Calculated properties

crystal & system & method & remark & ε(+/-) − Ev [eV] \\
\hline
substitutional nitrogen impurity (N_O) in low-density (4.75 g cm⁻³) amorphous InGaZnO4 & O site, d(O–Ga) = 1.84, 2.02 Å, d(O–In) = 2.25 Å and d(O–Zn) = 2.35 Å in the defect-free cell & DFT-r2SCAN & a learned potential made the glass; not checked against measurements, and a related check on crystals missed; one site in one model & 0.72 \\